Within r2SCAN, interstitial hydrogen in amorphous InGaZnO4 quenched at 3 K/ps (charge -1, as a hydroxyl whose O is bonded to Zn at 1.99 Å, Zn at 2.07 Å, Zn at 2.08 Å, with the next O 1.87 Å from H) (remark: a learned potential made the glass; this method's wavenumbers just missed their lab check) is found to have a harmonic vibrational frequency of the O-H stretch of 3303 1/cm, a d(O–H) of 0.988 Å and a net charge on H by Bader partitioning of 0.61 e.